Relaxed structures from a DFT study of the reaction O-In(NMe2)2* + NH3 → O-In(NH2)(NMe2)* + HNMe2 (co-reactant's ligand exchange; following O-H* + In(NMe2)3 → O-In(NMe2)2* + HNMe2; the grafted In is bonded to one O and one OH of the surface) on α-cristobalite SiO2(101) with 4.9 single silanols per nm²

They can include metastable forms, forms that only their symmetry keeps from distorting, and reference structures, such as a clean host or a free molecule. Many lattices were held, and may come from another functional. Learned potentials proposed many of the starting structures, and made any amorphous part.

A slab (4 C, 30 H, 1 In, 3 N, 64 O and 32 Si atoms), relaxed in r2SCAN+rVV10 with the first 40 atoms held:
134
Lattice="12.8567 0 0 -2.0524 12.6918 0 0 0 25" pbc="T T F"
H 7.08 2.814 6
H 3.353 5.987 6
H -0.375 9.16 6
H 8.755 12.333 6
H 1.73 0.184 6.474
H 10.859 3.357 6.474
H 7.132 6.53 6.474
H 3.405 9.703 6.474
O 5.86 1.102 7.332
O 2.133 4.275 7.332
O 11.262 7.448 7.332
O 7.535 10.621 7.332
Si 6.589 2.542 7.355
Si 2.862 5.715 7.355
Si -0.866 8.888 7.355
Si 8.264 12.061 7.355
Si 2.254 0.294 7.843
O 9.266 0.518 7.774
Si 11.383 3.467 7.843
O 5.539 3.691 7.774
Si 7.656 6.64 7.843
O 1.812 6.864 7.774
Si 3.929 9.813 7.843
O 10.942 10.037 7.774
O 0 2.816 7.898
O 9.129 5.989 7.898
O 5.402 9.162 7.898
O 1.675 12.335 7.898
Si 5.232 0.017 8.345
O 2.383 1.84 8.29
Si 1.505 3.19 8.345
O 11.512 5.013 8.29
Si 10.634 6.363 8.345
O 7.785 8.186 8.29
Si 6.907 9.536 8.345
O 4.058 11.358 8.29
O 7.806 2.577 8.414
O 4.078 5.75 8.414
O 0.351 8.923 8.414
O 9.48 12.096 8.414
Si 9.094 1.718 8.849
Si 1.651 8.064 8.842
O 10.409 2.662 8.871
Si 5.376 4.891 8.857
O 6.681 5.847 8.865
O 2.954 9.018 8.867
Si 10.787 11.244 8.857
O -0.773 12.202 8.864
O 5.219 0.682 9.813
O 1.566 3.816 9.829
O 10.65 6.969 9.849
O 6.985 10.162 9.823
O 8.792 1.15 10.332
O 1.432 7.449 10.317
O 5.173 4.331 10.354
O 10.667 10.712 10.388
O 0.09 2.168 11.231
O 5.499 8.513 11.243
Si 4.595 0.466 11.285
Si 0.921 3.567 11.28
O 9.222 5.293 11.294
Si 10.006 6.71 11.307
Si 6.309 9.915 11.259
O 1.778 11.724 11.288
O 5.29 11.135 11.531
O -0.116 4.78 11.577
O 3.593 1.657 11.676
O 9.019 7.933 11.675
Si 9.354 1.298 11.837
Si 1.972 7.677 11.822
O 10.835 0.658 11.856
Si 5.657 4.514 11.891
Si -1.74 10.909 11.932
O 3.438 7.039 12.019
O 7.121 3.85 12.078
O 2.088 9.244 12.155
O 5.829 0.467 12.336
Si 12.304 1.143 12.301
O 9.501 2.848 12.281
O 5.825 6.083 12.276
Si 4.969 7.445 12.347
O -0.258 10.369 12.278
O 2.026 3.578 12.444
Si 8.652 4.23 12.387
O 11.167 6.67 12.445
O 7.459 9.912 12.396
Si 1.341 10.654 12.428
O -1.724 12.474 12.398
Si -0.305 5.89 12.735
Si 5.038 12.226 12.701
O 0.936 6.922 12.818
Si 8.799 9.09 12.797
O 10.071 10.089 12.849
O 8.401 0.474 12.861
Si 3.364 2.733 12.904
O 4.612 3.791 12.867
O 12.3 1.807 13.79
O 5.182 8.066 13.84
H 12.069 2.742 13.863
O 8.761 4.853 13.883
O 1.832 11.18 13.864
H 5.015 9.009 13.971
H 9.588 5.268 14.149
H 3.707 11.247 14.086
O 4.677 11.409 14.074
O -0.494 5.141 14.18
O 3.169 2.07 14.318
O 8.647 8.472 14.287
H -1.095 12.571 14.312
H 7.821 8.008 14.462
H 1.996 1.12 14.75
H 0.315 5.014 14.685
N 1.461 0.253 15.117
H 4.12 1.428 15.511
H 6.24 0.235 15.706
In 1.085 11.718 15.688
H 0.757 0.538 15.789
H 2.094 8.607 16.083
N 4.307 0.8 16.342
C 5.747 0.63 16.593
H -0.349 8.808 16.613
H 3.197 9.857 16.692
H 6.197 1.593 16.857
C 2.267 9.32 16.908
N 1.166 10.252 17.122
H 2.609 1.663 17.242
C -0.066 9.529 17.4
H 3.845 12.625 17.422
C 3.635 1.402 17.507
H -0.904 10.22 17.535
H 4.149 2.319 17.813
H 2.435 8.728 17.819
H 3.631 0.7 18.344
H 0.042 8.958 18.334

A slab (4 C, 30 H, 1 In, 3 N, 64 O and 32 Si atoms), relaxed in r2SCAN+rVV10 with the first 40 atoms held:
134
Lattice="12.8567 0 0 -2.0524 12.6918 0 0 0 25" pbc="T T F"
H 7.08 2.814 6
H 3.353 5.987 6
H -0.375 9.16 6
H 8.755 12.333 6
H 1.73 0.184 6.474
H 10.859 3.357 6.474
H 7.132 6.53 6.474
H 3.405 9.703 6.474
O 5.86 1.102 7.332
O 2.133 4.275 7.332
O 11.262 7.448 7.332
O 7.535 10.621 7.332
Si 6.589 2.542 7.355
Si 2.862 5.715 7.355
Si -0.866 8.888 7.355
Si 8.264 12.061 7.355
Si 2.254 0.294 7.843
O 9.266 0.518 7.774
Si 11.383 3.467 7.843
O 5.539 3.691 7.774
Si 7.656 6.64 7.843
O 1.812 6.864 7.774
Si 3.929 9.813 7.843
O 10.942 10.037 7.774
O 0 2.816 7.898
O 9.129 5.989 7.898
O 5.402 9.162 7.898
O 1.675 12.335 7.898
Si 5.232 0.017 8.345
O 2.383 1.84 8.29
Si 1.505 3.19 8.345
O 11.512 5.013 8.29
Si 10.634 6.363 8.345
O 7.785 8.186 8.29
Si 6.907 9.536 8.345
O 4.058 11.358 8.29
O 7.806 2.577 8.414
O 4.078 5.75 8.414
O 0.351 8.923 8.414
O 9.48 12.096 8.414
Si 9.094 1.717 8.849
Si 1.65 8.064 8.843
O 10.409 2.662 8.872
Si 5.378 4.893 8.851
O 6.682 5.848 8.866
O 2.954 9.017 8.868
Si 10.787 11.242 8.86
O -0.774 12.203 8.864
O 5.22 0.689 9.809
O 1.564 3.809 9.837
O 10.653 6.965 9.849
O 6.973 10.168 9.823
O 8.787 1.15 10.331
O 5.182 4.327 10.349
O 1.432 7.448 10.319
O 10.671 10.699 10.384
O 0.09 2.146 11.222
O 5.521 8.495 11.239
Si 4.614 0.43 11.28
Si 0.91 3.544 11.283
O 9.259 5.277 11.313
Si 10.023 6.707 11.312
Si 6.317 9.906 11.267
O 1.821 11.682 11.27
O -0.109 4.758 11.612
O 5.284 11.106 11.574
O 3.582 1.601 11.69
O 9.02 7.917 11.679
O 10.842 0.629 11.83
Si 9.365 1.277 11.832
Si 1.987 7.66 11.822
Si 5.69 4.509 11.875
Si -1.718 10.894 11.928
O 3.455 7.013 11.993
O 7.148 3.838 12.063
O 2.114 9.22 12.177
O -0.234 10.344 12.245
O 5.848 0.476 12.323
Si 12.309 1.109 12.291
O 9.524 2.824 12.29
O 5.843 6.07 12.282
Si 4.979 7.43 12.338
O 2.028 3.534 12.449
Si 8.679 4.21 12.394
O 11.193 6.69 12.44
O 7.477 9.907 12.392
Si 1.36 10.634 12.428
O -1.699 12.46 12.377
Si 5.041 12.223 12.723
Si 3.393 2.733 12.847
O 4.638 3.767 12.84
Si -0.299 5.889 12.754
O 0.965 6.893 12.822
Si 8.816 9.082 12.797
O 10.095 10.068 12.844
O 8.416 0.457 12.861
O 12.287 1.783 13.774
O 5.177 8.05 13.833
H 11.847 2.637 13.855
O 8.769 4.817 13.896
O 1.828 11.19 13.855
H 4.966 8.983 13.97
H 3.669 11.306 14.108
O 4.645 11.456 14.109
O -0.534 5.177 14.206
H 9.582 5.252 14.172
O 3.302 2.126 14.331
O 8.655 8.464 14.286
H 0.972 0.032 14.457
H 7.818 8.021 14.464
H 2.538 1.506 14.617
H 0.258 4.876 14.661
N 1.565 0.327 15.227
H 4.735 0.953 15.666
H 1.909 8.362 15.748
In 0.914 11.561 15.676
H 0.925 0.585 15.971
H 3.111 9.58 16.216
H 4.24 11.986 16.304
N 4.494 0.381 16.479
C 2.216 9.049 16.557
H -0.396 8.544 16.684
H 2.971 1.756 16.95
N 1.176 9.982 16.96
C 3.65 12.476 17.077
C 3.802 1.255 17.445
H 2.512 8.426 17.416
C -0.005 9.269 17.419
H 6.314 0.553 17.563
H -0.814 9.964 17.661
H 4.486 2.011 17.846
H 3.341 11.741 17.825
H 3.432 0.646 18.274
H 0.23 8.703 18.334

A slab (4 C, 30 H, 1 In, 3 N, 64 O and 32 Si atoms), relaxed in r2SCAN+rVV10 with the first 40 atoms held:
134
Lattice="12.8567 0 0 -2.0524 12.6918 0 0 0 25" pbc="T T F"
H 7.08 2.814 6
H 3.353 5.987 6
H -0.375 9.16 6
H 8.755 12.333 6
H 1.73 0.184 6.474
H 10.859 3.357 6.474
H 7.132 6.53 6.474
H 3.405 9.703 6.474
O 5.86 1.102 7.332
O 2.133 4.275 7.332
O 11.262 7.448 7.332
O 7.535 10.621 7.332
Si 6.589 2.542 7.355
Si 2.862 5.715 7.355
Si -0.866 8.888 7.355
Si 8.264 12.061 7.355
Si 2.254 0.294 7.843
O 9.266 0.518 7.774
Si 11.383 3.467 7.843
O 5.539 3.691 7.774
Si 7.656 6.64 7.843
O 1.812 6.864 7.774
Si 3.929 9.813 7.843
O 10.942 10.037 7.774
O 0 2.816 7.898
O 9.129 5.989 7.898
O 5.402 9.162 7.898
O 1.675 12.335 7.898
Si 5.232 0.017 8.345
O 2.383 1.84 8.29
Si 1.505 3.19 8.345
O 11.512 5.013 8.29
Si 10.634 6.363 8.345
O 7.785 8.186 8.29
Si 6.907 9.536 8.345
O 4.058 11.358 8.29
O 7.806 2.577 8.414
O 4.078 5.75 8.414
O 0.351 8.923 8.414
O 9.48 12.096 8.414
Si 1.65 8.065 8.85
Si 10.773 11.236 8.847
Si 9.106 1.719 8.855
O 10.41 2.675 8.866
Si 5.381 4.896 8.852
O 6.684 5.85 8.865
O 2.954 9.019 8.865
O -0.776 12.189 8.868
O 5.295 0.645 9.836
O 10.666 7.04 9.8
O 6.952 10.192 9.815
O 1.481 3.754 9.868
O 1.462 7.461 10.337
O 10.517 10.638 10.323
O 8.917 1.155 10.354
O 5.2 4.357 10.362
O 9.326 5.306 11.233
Si 10.04 6.759 11.248
O 5.542 8.511 11.237
O 1.765 11.68 11.214
Si 4.632 0.382 11.28
Si 6.318 9.934 11.267
Si 0.929 3.558 11.377
O 0.138 2.154 11.521
O 3.646 1.608 11.645
O 8.962 7.903 11.614
O 5.295 11.123 11.628
O -0.075 4.781 11.738
Si 2.009 7.696 11.843
Si 11.106 10.775 11.821
Si 9.436 1.314 11.882
Si 5.742 4.545 11.877
O -0.28 10.122 11.881
O 7.225 3.925 12.038
O 3.478 7.051 12.032
O 10.894 0.649 12.06
O 2.146 9.261 12.192
O 9.581 2.876 12.302
Si 8.77 4.264 12.348
O 5.863 6.102 12.32
O 11.235 6.841 12.325
Si 1.221 10.591 12.302
O -1.631 12.322 12.269
O 2.155 3.613 12.433
Si 5.003 7.469 12.358
O 7.499 9.945 12.374
O 5.752 0.342 12.462
Si 12.419 0.991 12.5
O 8.362 0.571 12.835
Si 3.472 2.734 12.811
O 4.742 3.742 12.85
Si -0.315 6.004 12.774
Si 8.79 9.048 12.751
O 10.117 9.967 12.83
Si 5.072 12.213 12.808
O 0.989 6.947 12.855
O 9.049 4.904 13.831
O 5.238 8.127 13.837
O 1.267 11.164 13.78
H 8.731 5.802 13.994
H 4.951 9.042 13.975
O 12.53 1.341 14.067
O 3.29 2.05 14.25
O 8.52 8.326 14.191
O 4.904 11.437 14.209
O -0.625 5.473 14.286
H 11.31 5.197 14.406
H 7.584 8.308 14.431
H 0.056 2.181 14.529
H -1.007 10.817 14.848
In 3.575 0.136 14.863
H 4.261 11.859 14.889
H 0.538 4.179 15.04
H 0.93 0.453 15.205
H 1.804 3.116 15.213
N 0.814 3.266 15.401
H 6.014 1.802 15.706
N -0.505 12.609 15.838
C -1.028 11.226 15.856
N 3.253 12.532 15.991
H 10.801 11.214 16.234
H 0.664 3.287 16.403
C 5.989 1.032 16.482
H -0.398 10.606 16.497
H 2.689 10.601 16.605
H 7.027 0.785 16.746
C 3.182 11.49 17.009
C 1.49 0.526 17.178
H 1.938 1.52 17.156
H 4.196 11.195 17.316
H 5.513 1.463 17.378
H 0.456 0.604 17.531
H 2.647 11.807 17.92
H 0 12.597 17.878

A slab (4 C, 30 H, 1 In, 3 N, 64 O and 32 Si atoms), relaxed in r2SCAN+rVV10 with the first 40 atoms held:
134
Lattice="12.8567 0 0 -2.0524 12.6918 0 0 0 25" pbc="T T F"
H 7.08 2.814 6
H 3.353 5.987 6
H -0.375 9.16 6
H 8.755 12.333 6
H 1.73 0.184 6.474
H 10.859 3.357 6.474
H 7.132 6.53 6.474
H 3.405 9.703 6.474
O 5.86 1.102 7.332
O 2.133 4.275 7.332
O 11.262 7.448 7.332
O 7.535 10.621 7.332
Si 6.589 2.542 7.355
Si 2.862 5.715 7.355
Si -0.866 8.888 7.355
Si 8.264 12.061 7.355
Si 2.254 0.294 7.843
O 9.266 0.518 7.774
Si 11.383 3.467 7.843
O 5.539 3.691 7.774
Si 7.656 6.64 7.843
O 1.812 6.864 7.774
Si 3.929 9.813 7.843
O 10.942 10.037 7.774
O 0 2.816 7.898
O 9.129 5.989 7.898
O 5.402 9.162 7.898
O 1.675 12.335 7.898
Si 5.232 0.017 8.345
O 2.383 1.84 8.29
Si 1.505 3.19 8.345
O 11.512 5.013 8.29
Si 10.634 6.363 8.345
O 7.785 8.186 8.29
Si 6.907 9.536 8.345
O 4.058 11.358 8.29
O 7.806 2.577 8.414
O 4.078 5.75 8.414
O 0.351 8.923 8.414
O 9.48 12.096 8.414
Si 1.65 8.065 8.85
Si 10.773 11.236 8.847
Si 9.107 1.719 8.855
O 10.41 2.675 8.866
Si 5.381 4.897 8.852
O 6.684 5.85 8.865
O 2.954 9.019 8.865
O -0.776 12.189 8.868
O 5.296 0.644 9.837
O 10.665 7.041 9.8
O 6.954 10.193 9.814
O 1.48 3.753 9.868
O 1.463 7.461 10.337
O 10.517 10.635 10.322
O 8.917 1.157 10.355
O 5.2 4.36 10.363
O 9.319 5.313 11.235
Si 10.036 6.765 11.248
O 5.534 8.52 11.237
O 1.753 11.689 11.214
Si 4.628 0.386 11.28
Si 6.316 9.94 11.265
Si 0.925 3.563 11.377
O 0.129 2.163 11.525
O 3.649 1.619 11.643
O 8.961 7.911 11.61
O 5.295 11.134 11.618
O -0.076 4.79 11.734
Si 2.007 7.702 11.844
Si 11.101 10.778 11.822
Si 9.43 1.321 11.884
Si 5.74 4.554 11.878
O -0.284 10.127 11.891
O 7.22 3.931 12.044
O 3.475 7.059 12.041
O 10.887 0.655 12.07
O 2.143 9.268 12.184
O 9.577 2.883 12.302
O 5.861 6.111 12.318
O 11.23 6.845 12.327
Si 1.218 10.598 12.303
O -1.639 12.327 12.26
O 2.151 3.616 12.434
Si 8.766 4.271 12.351
Si 5.001 7.478 12.361
O 7.493 9.949 12.375
O 5.743 0.339 12.468
Si 12.414 0.996 12.502
O 8.352 0.581 12.836
Si 3.471 2.742 12.81
Si -0.318 6.01 12.774
Si 8.786 9.053 12.751
O 10.11 9.974 12.832
Si 5.07 12.215 12.805
O 4.737 3.756 12.851
O 0.983 6.956 12.855
O 9.047 4.91 13.834
O 5.241 8.137 13.837
O 1.274 11.168 13.782
H 8.731 5.808 13.997
H 4.961 9.056 13.973
O 12.533 1.339 14.07
O 3.295 2.055 14.248
O 8.515 8.326 14.188
O 4.909 11.428 14.201
O -0.626 5.473 14.284
H 11.311 5.197 14.405
H 7.578 8.308 14.426
H 0.053 2.18 14.532
H -1 10.853 14.844
In 3.606 0.144 14.855
H 4.275 11.853 14.889
H 0.535 4.182 15.053
H 0.969 0.485 15.223
H 1.805 3.12 15.216
N 0.815 3.268 15.41
H 6.055 1.801 15.668
N -0.468 12.628 15.846
C -1.009 11.253 15.855
N 3.282 12.54 15.985
H 10.823 11.251 16.24
H 0.671 3.284 16.413
C 6.027 1.044 16.456
H -0.382 10.619 16.486
H 2.7 10.625 16.634
H 7.064 0.795 16.721
C 3.204 11.517 17.021
C 1.553 0.533 17.191
H 2.004 1.527 17.17
H 5.556 1.492 17.345
H 4.215 11.217 17.331
H 0.527 0.61 17.566
H 2.675 11.855 17.928
H 0.077 12.597 17.875

A slab (4 C, 30 H, 1 In, 3 N, 64 O and 32 Si atoms), relaxed in r2SCAN+rVV10 with the first 40 atoms held:
134
Lattice="12.8567 0 0 -2.0524 12.6918 0 0 0 25" pbc="T T F"
H 7.08 2.814 6
H 3.353 5.987 6
H -0.375 9.16 6
H 8.755 12.333 6
H 1.73 0.184 6.474
H 10.859 3.357 6.474
H 7.132 6.53 6.474
H 3.405 9.703 6.474
O 5.86 1.102 7.332
O 2.133 4.275 7.332
O 11.262 7.448 7.332
O 7.535 10.621 7.332
Si 6.589 2.542 7.355
Si 2.862 5.715 7.355
Si -0.866 8.888 7.355
Si 8.264 12.061 7.355
Si 2.254 0.294 7.843
O 9.266 0.518 7.774
Si 11.383 3.467 7.843
O 5.539 3.691 7.774
Si 7.656 6.64 7.843
O 1.812 6.864 7.774
Si 3.929 9.813 7.843
O 10.942 10.037 7.774
O 0 2.816 7.898
O 9.129 5.989 7.898
O 5.402 9.162 7.898
O 1.675 12.335 7.898
Si 5.232 0.017 8.345
O 2.383 1.84 8.29
Si 1.505 3.19 8.345
O 11.512 5.013 8.29
Si 10.634 6.363 8.345
O 7.785 8.186 8.29
Si 6.907 9.536 8.345
O 4.058 11.358 8.29
O 7.806 2.577 8.414
O 4.078 5.75 8.414
O 0.351 8.923 8.414
O 9.48 12.096 8.414
Si 10.774 11.239 8.842
Si 9.109 1.716 8.858
O 10.408 2.678 8.865
Si 5.378 4.894 8.855
O 6.683 5.846 8.868
Si 1.648 8.067 8.853
O 2.957 9.015 8.867
O -0.775 12.19 8.868
O 5.284 0.67 9.821
O 1.529 3.821 9.825
O 10.657 6.993 9.833
O 6.933 10.167 9.831
O 1.429 7.496 10.348
O 10.512 10.65 10.319
O 8.962 1.126 10.356
O 5.185 4.345 10.367
O 1.851 11.617 11.18
Si 4.655 0.35 11.269
O 0.115 2.14 11.292
Si 0.886 3.558 11.272
O 9.282 5.303 11.288
Si 10.035 6.736 11.297
O 5.557 8.473 11.281
Si 6.334 9.897 11.301
O 3.609 1.538 11.642
O -0.126 4.757 11.632
O 9.004 7.919 11.67
O 5.301 11.07 11.698
O -0.265 10.152 11.842
Si -1.731 10.81 11.803
Si 9.459 1.313 11.891
Si 5.708 4.514 11.892
Si 1.961 7.685 11.866
O 3.435 7.04 12.005
O 10.935 0.7 12.145
O 7.179 3.887 12.077
O -1.587 12.365 12.225
O 9.565 2.88 12.274
O 2.091 9.233 12.302
Si 1.224 10.614 12.307
O 5.813 0.384 12.395
Si 12.494 1.051 12.406
O 2.091 3.592 12.358
Si 8.72 4.25 12.389
O 5.783 6.056 12.364
O 11.218 6.764 12.403
Si 4.953 7.444 12.381
O 7.521 9.918 12.398
Si 3.401 2.724 12.71
O 8.405 0.54 12.84
O 4.694 3.667 12.844
Si -0.329 5.894 12.767
O 0.95 6.88 12.849
Si 8.846 9.077 12.799
O 10.141 10.044 12.833
Si 5.083 12.22 12.822
O 1.233 11.304 13.724
O -0.008 1.672 13.867
O 8.827 4.88 13.882
O 5.12 8.082 13.87
H 4.958 9.029 13.983
O 3.053 2.046 14.189
H 9.71 5.109 14.2
O -0.633 5.179 14.202
H 2.084 2.057 14.3
H -0.374 4.253 14.283
O 8.715 8.47 14.295
O 4.837 11.526 14.257
H 5.704 1.839 14.417
H 7.94 7.925 14.468
H 0.473 1.058 14.552
H 4.227 12.039 14.897
H -1.344 11.097 14.959
In 1.297 12.581 15.292
C 5.853 1.653 15.48
N 1.298 0.286 15.716
H 6.937 1.674 15.665
H 0.795 9.899 15.734
C -1.547 11.75 15.811
H 10.236 11.987 15.793
N 5.326 0.34 15.862
H 5.401 2.483 16.042
H 2.345 10.082 16.181
N 1.404 10.425 16.357
H -1.359 11.189 16.741
H 1.64 2.057 16.815
C 1.053 1.136 16.883
H -0.008 1.417 16.933
C 5.639 0.093 17.267
H 1.16 10.195 17.314
H 6.729 0.072 17.405
H 3.196 11.819 17.598
H 1.303 0.642 17.836
H 5.242 0.869 17.942

A slab (4 C, 30 H, 1 In, 3 N, 64 O and 32 Si atoms), relaxed in r2SCAN+rVV10 with the first 40 atoms held:
134
Lattice="12.8567 0 0 -2.0524 12.6918 0 0 0 25" pbc="T T F"
H 7.08 2.814 6
H 3.353 5.987 6
H -0.375 9.16 6
H 8.755 12.333 6
H 1.73 0.184 6.474
H 10.859 3.357 6.474
H 7.132 6.53 6.474
H 3.405 9.703 6.474
O 5.86 1.102 7.332
O 2.133 4.275 7.332
O 11.262 7.448 7.332
O 7.535 10.621 7.332
Si 6.589 2.542 7.355
Si 2.862 5.715 7.355
Si -0.866 8.888 7.355
Si 8.264 12.061 7.355
Si 2.254 0.294 7.843
O 9.266 0.518 7.774
Si 11.383 3.467 7.843
O 5.539 3.691 7.774
Si 7.656 6.64 7.843
O 1.812 6.864 7.774
Si 3.929 9.813 7.843
O 10.942 10.037 7.774
O 0 2.816 7.898
O 9.129 5.989 7.898
O 5.402 9.162 7.898
O 1.675 12.335 7.898
Si 5.232 0.017 8.345
O 2.383 1.84 8.29
Si 1.505 3.19 8.345
O 11.512 5.013 8.29
Si 10.634 6.363 8.345
O 7.785 8.186 8.29
Si 6.907 9.536 8.345
O 4.058 11.358 8.29
O 7.806 2.577 8.414
O 4.078 5.75 8.414
O 0.351 8.923 8.414
O 9.48 12.096 8.414
Si 1.65 8.065 8.849
Si 10.773 11.236 8.847
Si 9.106 1.719 8.855
O 10.41 2.675 8.866
Si 5.381 4.897 8.852
O 6.684 5.85 8.866
O 2.954 9.019 8.866
O -0.776 12.189 8.868
O 5.296 0.645 9.836
O 10.666 7.041 9.8
O 6.952 10.192 9.815
O 1.48 3.754 9.867
O 1.462 7.459 10.336
O 10.515 10.64 10.324
O 8.918 1.156 10.355
O 5.2 4.357 10.363
O 9.325 5.308 11.233
Si 10.04 6.76 11.248
O 5.541 8.513 11.24
O 1.762 11.684 11.218
Si 4.631 0.385 11.281
Si 6.318 9.936 11.268
Si 0.929 3.561 11.377
O 0.14 2.157 11.527
O 3.647 1.614 11.641
O 8.964 7.905 11.614
O 5.296 11.125 11.629
O -0.076 4.783 11.736
Si 2.009 7.696 11.842
Si 11.105 10.776 11.821
Si 9.436 1.316 11.883
Si 5.743 4.546 11.878
O -0.281 10.123 11.878
O 7.225 3.926 12.04
O 3.478 7.052 12.032
O 10.894 0.651 12.063
O 2.146 9.262 12.185
O 9.582 2.878 12.302
Si 8.771 4.266 12.349
O 5.863 6.103 12.32
O 11.235 6.841 12.326
Si 1.219 10.591 12.3
O -1.631 12.323 12.271
O 2.157 3.619 12.43
Si 5.002 7.47 12.36
O 7.499 9.946 12.374
O 5.751 0.345 12.462
Si 12.419 0.992 12.502
O 8.362 0.574 12.836
Si 3.471 2.738 12.809
Si -0.315 6.005 12.774
Si 8.79 9.05 12.752
O 10.117 9.969 12.831
Si 5.072 12.215 12.809
O 4.744 3.744 12.852
O 0.988 6.949 12.854
O 9.051 4.905 13.831
O 5.235 8.126 13.839
O 1.263 11.156 13.782
H 8.733 5.803 13.995
H 4.947 9.041 13.977
O 12.527 1.339 14.071
O 3.285 2.05 14.244
O 8.521 8.327 14.191
O 4.901 11.44 14.21
O -0.623 5.471 14.286
H 11.315 5.191 14.406
H 7.584 8.308 14.431
H 0.052 2.178 14.533
H -1.024 10.83 14.84
In 3.567 0.135 14.856
H 4.254 11.864 14.887
H 0.546 4.177 15.042
H 0.926 0.462 15.222
H 1.809 3.11 15.215
N 0.82 3.265 15.406
H 6.009 1.812 15.639
N -0.505 12.609 15.844
C -1.033 11.228 15.852
N 3.251 12.549 15.979
H 10.8 11.215 16.241
C 5.989 1.062 16.435
H 0.674 3.291 16.409
H -0.399 10.599 16.479
H 2.69 10.634 16.645
H 7.028 0.823 16.7
C 3.19 11.532 17.022
C 1.51 0.512 17.191
H 1.955 1.508 17.172
H 5.517 1.517 17.321
H 4.207 11.241 17.323
H 0.482 0.582 17.563
H 2.668 11.871 17.932
H 0.035 12.577 17.875

A slab (2 C, 23 H, 1 In, 2 N, 64 O and 32 Si atoms), relaxed in r2SCAN+rVV10 with the first 40 atoms held:
124
Lattice="12.8567 0 0 -2.0524 12.6918 0 0 0 25" pbc="T T F"
H 7.08 2.814 6
H 3.353 5.987 6
H -0.375 9.16 6
H 8.755 12.333 6
H 1.73 0.184 6.474
H 10.859 3.357 6.474
H 7.132 6.53 6.474
H 3.405 9.703 6.474
O 5.86 1.102 7.332
O 2.133 4.275 7.332
O 11.262 7.448 7.332
O 7.535 10.621 7.332
Si 6.589 2.542 7.355
Si 2.862 5.715 7.355
Si -0.866 8.888 7.355
Si 8.264 12.061 7.355
Si 2.254 0.294 7.843
O 9.266 0.518 7.774
Si 11.383 3.467 7.843
O 5.539 3.691 7.774
Si 7.656 6.64 7.843
O 1.812 6.864 7.774
Si 3.929 9.813 7.843
O 10.942 10.037 7.774
O 0 2.816 7.898
O 9.129 5.989 7.898
O 5.402 9.162 7.898
O 1.675 12.335 7.898
Si 5.232 0.017 8.345
O 2.383 1.84 8.29
Si 1.505 3.19 8.345
O 11.512 5.013 8.29
Si 10.634 6.363 8.345
O 7.785 8.186 8.29
Si 6.907 9.536 8.345
O 4.058 11.358 8.29
O 7.806 2.577 8.414
O 4.078 5.75 8.414
O 0.351 8.923 8.414
O 9.48 12.096 8.414
Si 10.774 11.236 8.847
Si 9.111 1.718 8.86
O 10.408 2.68 8.864
Si 5.377 4.895 8.854
O 6.683 5.845 8.868
Si 1.65 8.067 8.852
O 2.956 9.019 8.865
O -0.776 12.19 8.868
O 5.277 0.658 9.828
O 1.486 3.833 9.822
O 10.68 7 9.824
O 6.932 10.18 9.823
O 1.455 7.484 10.343
O 10.52 10.635 10.322
O 8.973 1.148 10.367
O 5.174 4.352 10.37
O 1.798 11.664 11.24
Si 4.641 0.374 11.28
O 0.119 2.174 11.347
Si 0.858 3.61 11.287
O 9.243 5.344 11.268
Si 10.035 6.759 11.275
O 5.538 8.501 11.27
Si 6.309 9.929 11.285
O 3.613 1.586 11.631
O 9.003 7.957 11.6
O -0.153 4.803 11.663
O 5.288 11.119 11.654
Si -1.745 10.794 11.819
Si 9.456 1.342 11.907
Si 5.71 4.53 11.889
Si 1.977 7.7 11.862
O -0.276 10.144 11.888
O 3.449 7.055 12.04
O 7.178 3.897 12.061
O 10.931 0.735 12.178
O -1.609 12.357 12.212
O 9.552 2.909 12.301
O 2.106 3.673 12.324
O 5.81 6.077 12.35
O 2.119 9.257 12.252
Si 1.217 10.605 12.345
O 5.793 0.413 12.415
Si 12.5 1.056 12.428
Si 8.718 4.283 12.377
O 11.188 6.786 12.404
Si 4.972 7.463 12.383
O 7.497 9.953 12.383
Si 3.388 2.781 12.68
O 8.392 0.565 12.84
Si -0.335 5.955 12.803
O 0.95 6.927 12.84
Si 8.804 9.077 12.755
O 10.11 10.027 12.841
Si 5.073 12.241 12.809
O 4.698 3.695 12.86
O 1.254 11.226 13.799
O 0.05 1.629 13.894
O 8.96 4.886 13.871
O 5.205 8.105 13.864
H 8.768 5.819 14.032
H 4.886 9.005 14.024
O 2.957 2.076 14.142
H 1.978 2.157 14.221
O 8.551 8.333 14.185
O 4.84 11.514 14.225
O -0.49 5.323 14.284
H 11.531 4.882 14.47
H 7.623 8.327 14.455
H 0.361 0.971 14.596
H 5.744 1.942 14.697
H 4.172 11.984 14.84
In 3.302 0.042 15.121
N 1.301 0.052 15.714
C 5.865 1.547 15.709
H -1.094 11.787 15.652
N 5.257 0.22 15.826
H 6.943 1.466 15.903
H 5.453 2.28 16.418
H 1.132 0.353 16.669
H 2.976 11.365 17.247
C 3.419 12.362 17.166
H 4.497 12.26 17.348
H 5.06 0.302 17.968
